{"compound": "WMn3Te8", "space_group": "R-3m", "method": "rev-vdW-DF2", "volume [Å3/atom]": 25.9}
{"compound": "Al2MnGeO6", "space_group": "R3", "method": "PBEsol+DMFT", "maximum PM-phase persistent d-shell moment [μ_B]": 4.835, "highest instantaneous on-site magnetic moment of the d electrons [μ_B]": 4.852}
{"compound": "GaIn6P7", "space_group": "R3", "method": "GAM", "calculated minimum direct band gap [eV]": 1.080}
{"compound": "Sc3Ni2Hg", "space_group": "P4/mmm", "method": "DFT-PBEsol", "formation enthalpy [eV atom⁻¹]": -0.51}
{"compound": "TiSn2S6", "space_group": "P-31m", "method": "DFT (LDA)", "near-Fermi-level density of states (DOS, window half-width ≈ 0.2 eV) [states/eV per atom]": 0.148}
{"compound": "kyanite (Al2SiO5)", "space_group": "P-1", "system": "(001) biaxial strain, ε∥ = +2%, ε⊥ = 0", "method": "DFT-PBEsol", "remark": "doubtful: a label or description may not fit the structure that was computed", "electron band mass [m_0]": 0.39}
{"compound": "ThCr2Si2-type Pd2BaAs2", "space_group": "I4/mmm", "system": "external pressure of 3 GPa", "method": "DFT-HSE06", "near-Fermi-level density of states (DOS, window half-width ≈ 0.2 eV) [states/eV per atom]": 0.345}
{"compound": "BST 50/50", "space_group": "P4mm", "system": "-0.8% isotropic strain within the (001) plane", "method": "rigid-ion Morse (force field)", "remark": "doubtful", "strain-induced change in total energy [meV atom⁻¹]": 1.166, "direction-averaged in-plane stress σip (positive for tension) [GPa]": -1.915}
{"compound": "CuFeNb3", "space_group": "Fmmm", "system": "-1.5% isotropic strain within the (001) plane", "method": "PET-MAD-S 1.6 (machine-learned potential)", "volume [Å3/atom]": 15.8}
{"compound": "Pt3Ti2ZrSi3", "space_group": "P3m1", "method": "DFT-HSE06", "cell length a [Å]": 4.187, "lattice constant c [Å]": 10.29, "theoretical density [g/cc]": 9.098, "⟨dNN⟩ [Å]": 2.527, "shortest Ti–X distance (X in the first shell) [Å]": 2.502, "maximum first-shell bond length around titanium [Å]": 2.560}
{"compound": "MgRuBa2N", "space_group": "P4/mmm", "method": "DFT-r2SCAN", "near-Fermi-level density of states (DOS, window half-width ≈ 0.2 eV) [states/eV per atom]": 0.554, "isotropic shear modulus μ (Hill approximation) [GPa]": 25.37, "VRH Young's modulus [GPa]": 65.50, "elastic constant C11 [GPa]": 87.11, "elastic constant C12 [GPa]": 5.65, "elastic constant C13 [GPa]": 27.59}
{"compound": "AgK5O2Se", "space_group": "P4/mmm", "system": "uniaxial strain ε = +1% along [001]", "method": "DFT-PBEsol", "volume [Å3/atom]": 27.9}
{"compound": "α-As2Te3", "space_group": "C2/m", "observed": "band gap 1.0 eV (298 K)", "method": "B1WC", "calculated minimum direct band gap [eV]": 1.041}
{"compound": "C16H2Br2F10N4", "space_group": "P-1", "system": "external pressure of 2 GPa", "method": "HISS", "calculated minimum direct band gap [eV]": 3.064, "hole conductivity effective mass (directional harmonic mean) [m_0]": 2.206}
{"compound": "HgCdBe6Te8", "space_group": "F-43m", "method": "SCAN", "hole conductivity effective mass (directional harmonic mean) [m_0]": 0.261, "median energy of optical excitations [eV]": 5.048}
{"compound": "Li2CaPH", "space_group": "Cmcm", "method": "r2SCAN+rVV10", "hole conductivity effective mass (directional harmonic mean) [m_0]": 0.436}
{"compound": "Al7Pd2Y3", "space_group": "R-3m", "method": "PET-MAD-S 1.6 (machine-learned potential)", "volume [Å3/atom]": 18.8}
{"compound": "Ni2PtFe2Mn", "space_group": "P4mm", "method": "DFT (LDA)", "remark": "doubtful", "magnetization M [μB per atom]": 0.00}
{"compound": "FeMnYSi2", "space_group": "F222", "system": "external pressure of 6 GPa", "method": "DFT-r2SCAN", "magnetization M [μB per atom]": 0.64}
{"compound": "Ba3Ge4", "space_group": "Immm", "system": "external pressure of 6 GPa", "method": "DFT-r2SCAN", "near-Fermi-level density of states (DOS, window half-width ≈ 0.2 eV) [states/eV per atom]": 0.413}
{"compound": "C6F4Br2", "space_group": "P2_1/c", "method": "r2SCAN+D3(BJ)", "electron band mass [m_0]": 0.68}
{"compound": "HfS2O6", "space_group": "P-3m1", "method": "r2SCAN+D3(BJ)", "theoretical density [g/cc]": 4.357, "⟨dNN⟩ [Å]": 1.579, "cell length a [Å]": 5.282, "average Hf-site bond length (6 nearest neighbors) [Å]": 2.039}
{"compound": "Al4In2LuY", "space_group": "P4/mmm", "method": "MACE-MPA-0 (machine-learned potential)", "min. optical phonon freq. at Γ (imag. as negative) [cm⁻¹]": 77.67}
{"compound": "rock-salt stannous telluride", "observed": "band gap 0.18 eV", "method": "M06-2X", "calculated minimum direct band gap [eV]": 2.253, "median energy of optical excitations [eV]": 3.753}
{"compound": "FeMoV6", "space_group": "Cmmm", "method": "MACE-MPA-0 (machine-learned potential)", "formation enthalpy [eV atom⁻¹]": -0.09}
{"compound": "stannite-type InMn2CuSe4", "space_group": "I-42m", "system": "uniaxial strain ε = -1% along [110]", "method": "DFT-HSE06", "electron band mass [m_0]": 0.20}
{"compound": "Zn3Mg3S5Se", "space_group": "P1", "system": "uniaxial strain ε = -1.2% along [100]", "method": "DFT-PBEsol", "volume [Å3/atom]": 21.3}
{"compound": "Rh4ZrHf", "space_group": "F-43m", "method": "DFT-r2SCAN", "theoretical density [g/cc]": 11.60, "⟨dNN⟩ [Å]": 2.728, "cell length a [Å]": 7.307, "average Rh-site bond length (6 nearest neighbors) [Å]": 2.583}
{"compound": "Ca4TeSF4", "space_group": "Cmmm", "system": "uniaxial strain ε = +1.2% along [010]", "method": "DFT-r2SCAN", "median energy of optical excitations [eV]": 6.317, "strain-induced change in total energy [meV atom⁻¹]": 0.695, "axial stress under uniaxial loading (tensile positive) [GPa]": 1.250}
{"compound": "Si3GeS8", "space_group": "I-42m", "method": "rev-vdW-DF2", "electron band mass [m_0]": 0.49}
{"compound": "InAlAu2Ti2", "space_group": "P-4m2", "method": "DFT-PBEsol", "remark": "doubtful", "ε∞ (isotropic average)": 26.43, "orientationally averaged refractive index in the long-wavelength limit": 5.141}
{"compound": "Sc2GaF9", "space_group": "P-3m1", "method": "DFT-HSE06", "calculated minimum direct band gap [eV]": 9.056}